DFT results

When trigonal Bi5Ga3 [P3m1] is calculated with r2SCAN+rVV10, the magnetic moment is 0.00 μB/atom.